DFT results

- Sr2PN3 in Cmcm: r2SCAN meta-GGA electron occupation of the 3p subshell per phosphorus atom 1.3, normalized first moment of the occupied P 3p projected density of states about the VBM -6.15 eV, electron occupation of the 2p subshell per nitrogen atom 4.6, normalized first moment of the occupied N 2p projected density of states about the VBM -2.70 eV
- Tl2PbIn2Br6 in C2/m: r2SCAN+rVV10 electron occupation of the 6s subshell per thallium atom 1.9, normalized first moment of the occupied Tl 6s projected density of states about the VBM -4.37 eV, electron occupation of the 6p subshell per thallium atom 0.8, electron occupation of the 6s subshell per lead atom 2.0, normalized first moment of the occupied Pb 6s projected density of states about the VBM -7.24 eV, electron occupation of the 6p subshell per lead atom 1.4